DFT results

Task: estimate the DFT-PBE result for a neutral Si self-interstitial in ordered Sn₀.₂₅Si₀.₇₅ (space group P-4m2) (32-atom cell) (remark: doubtful).
Answer: total magnetization of the cell 0.402 μ_B and largest on-site spin moment 0.092 μ_B

Task: estimate the DFT-r2SCAN result for Co₂MoNbSi₂ (space group Pmn2₁) (remark: doubtful: the average over energy may be far from the value at the Fermi level itself, and can even change the other way).
Answer: density of states N(E) averaged over approximately EF ± 0.4 eV 0.589 states/eV per atom

When bulk VB2 (P6/mmm) is measured, the band gap is 0 eV (a metal, no gap).
Task: estimate the optB86b-vdW result for the (11-20) surface of AlB2-type VB2 (space group P6/mmm) (9.0 Å film).
Answer: theoretical energy gap 0.00 eV

As measured, Au (fcc, Fm-3m) has a vacancy formation energy of 0.94 eV (dilatometry and X-ray lattice expansion).
Task: estimate the EAM (force field) result for a neutral Au vacancy in fcc Au (27-atom cell, from the pure elements).
Answer: ΔEf 1.07 eV

Task: estimate the DFT (LDA) result for a (0 1 0)-oriented surface of ordered CdSe₀.₄Te₀.₆ (space group Cm) (9.1 Å film) (remark: doubtful: it includes the strain energy of another functional's geometry).
Answer: surface energy σ 0.34 J/m²

Task: estimate the SevenNet-0 (machine-learned potential) result for ordered Si₁.₅Sn₀.₅C (space group P3m1) (remark: without LO-TO splitting).
Answer: highest Γ-point phonon frequency 823 cm⁻¹

Task: estimate the DFT-r2SCAN result for a (11-20)-oriented surface of CrNaSe₂ (space group R-3m) (5.6 Å film).
Answer: average nearest-neighbour interatomic distance 2.587 angstrom, z_max − z_min of the slab's atomic positions 4.247 angstrom and closest atom–atom distance 2.440 angstrom

Q: What does DFT-PBEsol give for the (001) surface of rutile VO2 (space group P42/mnm) (4.2 Å film)?
A: The surface energy σ is 1.65 J/m².